Q: What does HSE06+SOC give for holes in AlBa2Te4 (P21/m)?
A: The maximum power factor per unit relaxation time (PF/τ) at 900 K is 0.18 ×10¹⁰ W/(m K² s).

Task: estimate the r2SCAN+SOC result for holes in 4H-SnSe2 (P63mc) (remark: The undoped crystal's own electrons and holes change the coefficient by 10 μV/K or more up to 10¹⁸ per cm³ at 600 K and up to 10¹⁹ at 900 K, and the second set's often at heavier doping and lower temperature too. Those values, of which some even have their sign reversed, hang on the gap, and on giving electrons and holes the same relaxation time. r2SCAN usually makes a gap too narrow. HSE06 gives these bands a gap of 1.03 eV).
Answer: maximum power factor per unit relaxation time (PF/τ) at 600 K 38 ×10¹⁰ W/(m K² s)

Task: estimate the HSE06+SOC result for conduction electrons in CaPPt (Pmc21).
Answer: peak relaxation-time-normalized power factor at 900 K with S at least 100 μV K⁻¹ in absolute value 29 ×10¹⁰ W/(m K² s)

Q: What does r2SCAN+SOC give for conduction electrons in BiPSnSr2 (P21/m) (remark: The undoped crystal's own electrons and holes change the coefficient by 10 μV/K or more up to 10¹⁸ per cm³ at 600 K and up to 10¹⁹ at 900 K, and the second set's often at heavier doping and lower temperature too. Those values hang on the gap, and on giving electrons and holes the same relaxation time. r2SCAN usually makes a gap too narrow. HSE06 gives these bands a gap of 0.40 eV)?
A: The peak relaxation-time-normalized power factor at 900 K with S at least 100 μV K⁻¹ in absolute value is 32 ×10¹⁰ W/(m K² s).

Q: What does HSE06+SOC give for holes in kalsilite (KAlSiO4) (P63)?
A: The maximum power factor per unit relaxation time (PF/τ) at 300 K is 19 ×10¹⁰ W/(m K² s), the maximum power factor per unit relaxation time (PF/τ) at 600 K is 33 ×10¹⁰ W/(m K² s) and the maximum power factor per unit relaxation time (PF/τ) at 900 K is 38 ×10¹⁰ W/(m K² s).

Q: What does r2SCAN+SOC give for electrons in Bi3InTe6 (R3m) (remark: The undoped crystal's own electrons and holes change the coefficient by 10 μV/K or more up to 10¹⁹ per cm³ at 300 K, up to 10¹⁹ at 600 K and up to 10²⁰ at 900 K, and the second set's often at heavier doping and lower temperature too. Those values hang on the gap, and on giving electrons and holes the same relaxation time. r2SCAN usually makes a gap too narrow. HSE06 gives these bands a gap of 0.03 eV)?
A: The peak relaxation-time-normalized power factor at 600 K with S at least 100 μV K⁻¹ in absolute value is 17 ×10¹⁰ W/(m K² s).

Task: estimate the HSE06+SOC result for holes in Hg5Te4Se (R3m).
Answer: peak relaxation-time-normalized power factor at 300 K with S at least 100 μV K⁻¹ in absolute value 1.7 ×10¹⁰ W/(m K² s) and peak relaxation-time-normalized power factor at 600 K with S at least 100 μV K⁻¹ in absolute value 8.8 ×10¹⁰ W/(m K² s)

Task: estimate the r2SCAN+SOC result for conduction electrons in Ba3Bi2S4Te2 (R-3m) (remark: The undoped crystal's own electrons and holes change the coefficient by 10 μV/K or more up to 10¹⁸ per cm³ at 600 K and up to 10¹⁹ at 900 K, and the second set's often at heavier doping and lower temperature too. Those values hang on the gap, and on giving electrons and holes the same relaxation time. r2SCAN usually makes a gap too narrow. HSE06 gives these bands a gap of 0.33 eV).
Answer: peak relaxation-time-normalized power factor at 600 K with S at least 100 μV K⁻¹ in absolute value 3.9 ×10¹⁰ W/(m K² s) and peak relaxation-time-normalized power factor at 900 K with S at least 100 μV K⁻¹ in absolute value 6.9 ×10¹⁰ W/(m K² s)

Task: estimate the r2SCAN+SOC result for electrons in Bi2Ge2Te5 (R3m) (remark: The undoped crystal's own electrons and holes change the coefficient by 10 μV/K or more up to 10²⁰ per cm³ at 300 K, up to 10²⁰ at 600 K and up to 10²¹ at 900 K, and the second set's often at heavier doping and lower temperature too. Those values, of which some even have their sign reversed, hang on the overlap, and on giving electrons and holes the same relaxation time. r2SCAN can close a real gap. HSE06 gives these bands no gap).
Answer: peak relaxation-time-normalized power factor at 300 K with S at least 100 μV K⁻¹ in absolute value 11 ×10¹⁰ W/(m K² s)

Q: What does HSE06+SOC give for holes in HgGa4As4S (R3m)?
A: The peak relaxation-time-normalized power factor at 600 K with S at least 100 μV K⁻¹ in absolute value is 16 ×10¹⁰ W/(m K² s).

Q: What does r2SCAN+SOC give for conduction electrons in Ba2Pb (Pnma) (remark: The undoped crystal's own electrons and holes change the coefficient by 10 μV/K or more up to 10¹⁸ per cm³ at 300 K, up to 10¹⁹ at 600 K and up to 10²⁰ at 900 K, and the second set's often at heavier doping and lower temperature too. Those values hang on the gap, and on giving electrons and holes the same relaxation time. r2SCAN usually makes a gap too narrow)?
A: The peak relaxation-time-normalized power factor at 600 K with S at least 100 μV K⁻¹ in absolute value is 9.8 ×10¹⁰ W/(m K² s).

Q: What does HSE06+SOC give for conduction electrons in Cu4Mo5O17 (P-1) (remark: The electrons are so heavy that they may hop rather than move in bands, which the calculation assumes)?
A: The maximum power factor per unit relaxation time (PF/τ) at 600 K is 5.9 ×10¹⁰ W/(m K² s) and the maximum power factor per unit relaxation time (PF/τ) at 900 K is 6.9 ×10¹⁰ W/(m K² s).

Task: estimate the r2SCAN+SOC result for holes in Mo2Se6W (P3m1) (remark: The undoped crystal's own electrons and holes change the coefficient by 10 μV/K or more up to 10¹⁸ per cm³ at 900 K, and the second set's often at heavier doping and lower temperature too. Those values hang on the gap, and on giving electrons and holes the same relaxation time. r2SCAN usually makes a gap too narrow. HSE06 gives these bands a gap of 1.30 eV).
Answer: maximum power factor per unit relaxation time (PF/τ) at 300 K 4.9 ×10¹⁰ W/(m K² s), maximum power factor per unit relaxation time (PF/τ) at 600 K 12 ×10¹⁰ W/(m K² s) and maximum power factor per unit relaxation time (PF/τ) at 900 K 25 ×10¹⁰ W/(m K² s)

Q: What does HSE06+SOC give for conduction electrons in Cl4OsSc4 (C2/c)?
A: The maximum power factor per unit relaxation time (PF/τ) at 300 K is 13 ×10¹⁰ W/(m K² s), the maximum power factor per unit relaxation time (PF/τ) at 600 K is 15 ×10¹⁰ W/(m K² s) and the maximum power factor per unit relaxation time (PF/τ) at 900 K is 15 ×10¹⁰ W/(m K² s).

Q: What does r2SCAN+SOC give for conduction electrons in Ba3Li4Sn8 (C2/m) (remark: The undoped crystal's own electrons and holes change the coefficient by 10 μV/K or more up to 10²⁰ per cm³ at 300 K, up to 10²¹ at 600 K and up to 10²¹ at 900 K, and the second set's often at heavier doping and lower temperature too. Those values hang on the overlap, and on giving electrons and holes the same relaxation time. r2SCAN can close a real gap. HSE06 gives these bands no gap)?
A: The maximum power factor per unit relaxation time (PF/τ) at 300 K is 6.4 ×10¹⁰ W/(m K² s).

Q: What does r2SCAN+SOC give for electrons in Ba2TiSe4 (P21/m)?
A: The maximum power factor per unit relaxation time (PF/τ) at 900 K is 15 ×10¹⁰ W/(m K² s).

Q: What does HSE06+SOC give for holes in BaOSrTe (P4/nmm)?
A: The maximum power factor per unit relaxation time (PF/τ) at 300 K is 14 ×10¹⁰ W/(m K² s), the maximum power factor per unit relaxation time (PF/τ) at 600 K is 36 ×10¹⁰ W/(m K² s) and the maximum power factor per unit relaxation time (PF/τ) at 900 K is 59 ×10¹⁰ W/(m K² s).

Task: estimate the HSE06+SOC result for conduction electrons in N6Si2Sr5 (C2/c).
Answer: maximum power factor per unit relaxation time (PF/τ) at 900 K 12 ×10¹⁰ W/(m K² s)

Task: estimate the HSE06+SOC result for holes in FePS (P21/c).
Answer: peak relaxation-time-normalized power factor at 300 K with S at least 100 μV K⁻¹ in absolute value 7.4 ×10¹⁰ W/(m K² s)

Q: What does HSE06+SOC give for electrons in Ba5Sb2OSe (P4/mmm)?
A: The maximum power factor per unit relaxation time (PF/τ) at 300 K is 7.0 ×10¹⁰ W/(m K² s), the maximum power factor per unit relaxation time (PF/τ) at 600 K is 20 ×10¹⁰ W/(m K² s) and the maximum power factor per unit relaxation time (PF/τ) at 900 K is 35 ×10¹⁰ W/(m K² s).

Task: estimate the r2SCAN+SOC result for conduction electrons in MoS4Se4W3 (P-6m2) (remark: The undoped crystal's own electrons and holes change the coefficient by 10 μV/K or more up to 10¹⁹ per cm³ at 900 K, and the second set's often at heavier doping and lower temperature too. Those values hang on the gap, and on giving electrons and holes the same relaxation time. r2SCAN usually makes a gap too narrow. HSE06 gives these bands a gap of 0.95 eV).
Answer: peak relaxation-time-normalized power factor at 600 K with S at least 100 μV K⁻¹ in absolute value 22 ×10¹⁰ W/(m K² s)

Q: What does r2SCAN+SOC give for conduction electrons in SZn (P63mc)?
A: The maximum power factor per unit relaxation time (PF/τ) at 600 K is 4.7 ×10¹⁰ W/(m K² s) and the maximum power factor per unit relaxation time (PF/τ) at 900 K is 8.1 ×10¹⁰ W/(m K² s).

Task: estimate the HSE06+SOC result for holes in CdC4N2H4Cl2 (C2/m).
Answer: maximum power factor per unit relaxation time (PF/τ) at 300 K 17 ×10¹⁰ W/(m K² s), maximum power factor per unit relaxation time (PF/τ) at 600 K 35 ×10¹⁰ W/(m K² s) and maximum power factor per unit relaxation time (PF/τ) at 900 K 45 ×10¹⁰ W/(m K² s)

Q: What does HSE06+SOC give for conduction electrons in Ba5Bi2OTe (P4/mmm)?
A: The peak relaxation-time-normalized power factor at 300 K with S at least 100 μV K⁻¹ in absolute value is 2.4 ×10¹⁰ W/(m K² s) and the peak relaxation-time-normalized power factor at 600 K with S at least 100 μV K⁻¹ in absolute value is 8.5 ×10¹⁰ W/(m K² s).